Calculated properties

According to r2SCAN meta-GGA, an In atom (bonded to 6 O; 3.41 Å from the defect) at an O vacancy holding one H (charge +1; as H on metal; the missing O was bonded to 2 Ga and 1 Zn; nearest metals Ga at 1.9 Å, Zn at 2.4 Å, Ga at 2.9 Å, Ga at 3.0 Å and In at 3.5 Å) in amorphous InGaZnO4 (remark: not checked against measurements; a learned potential made the glass; without the cell's charged background, about 0.2 eV higher per unit of positive charge; with the core hole its sign may differ) has an initial-state In 1s binding-energy shift (relative to its element's mean in the defect-free film) of -0.25 eV and an initial-state In 1s binding-energy shift (relative to the same atom without the defect) of 0.04 eV.